First-principles data

trigonal TiTa2CN2 [P-3m1] was studied in DFT-PBEsol, where its formation energy equals -1.25 eV per atom.
Within DFT-PBE, orthorhombic lanthanum tantalate (LaTaO4) [Cmmm] is found to have a formation energy of -3.00 eV per atom.
tetragonal BST50 (BaSrTi2O6) [P4/mmm] was studied in DFT (r2SCAN) (remark: doubtful: it includes the strain energy of another functional's geometry), where its formation energy equals -3.45 eV per atom.
tetragonal ordered Mg0.5Hg0.5Te [P4/mmm] was studied in MACE-MPA-0 (machine-learned potential), where its formation energy equals -0.41 eV per atom.
Within DFT-PBE, orthorhombic Ga3Al2P2Sb3 [Imm2] (remark: doubtful: it includes the strain energy of another functional's geometry) is found to have a formation energy of -0.23 eV per atom.
Within rVV10, Hf3Ta3Al2C4 [P3m1] (remark: doubtful: it includes the strain energy of another functional's geometry) is found to have a formation energy of -0.65 eV per atom.
Within revPBE, trigonal LiAgB2C2 [P-3m1] (remark: doubtful: it includes the strain energy of another functional's geometry) is found to have a formation energy of 0.00 eV per atom.
Within DFT-PBE, tetragonal WTaCuAl5 [P4/mmm] is found to have a formation energy of -0.15 eV per atom.
Within WC, rhombohedral MnTi2SnO6 [R3] (remark: doubtful: it includes the strain energy of another functional's geometry) is found to have a formation energy of -2.34 eV per atom.
Within MACE-MPA-0 (machine-learned potential), KCa4AsO3 [P-6m2] is found to have a formation energy of -1.98 eV per atom.
Within DFT (r2SCAN), rhombohedral Mn2Co4GaSi [R-3m] (remark: doubtful: it includes the strain energy of another functional's geometry) is found to have a formation energy of -0.39 eV per atom.
orthorhombic CuFeH4 [Cmmm] was studied in DFT-PBEsol, where its formation energy equals 0.17 eV per atom.
Within PET-OMat-S (machine-learned potential), MnNiGaSn [F-43m] is found to have a formation energy of 0.13 eV per atom.
Within DFT (r2SCAN), spinel iron(II) chromite is found to have a formation energy of -2.13 eV per atom. In experiments on it, the formation enthalpy is -1444.7 kJ/mol (chromite, 298 K).
monoclinic InGa5P3As3 [Pm] was studied in DFT-PBEsol, where its formation energy equals -0.32 eV per atom.
Within PBE+U, trigonal NaMgVF6 [P-31c] is found to have a formation energy of -3.37 eV per atom.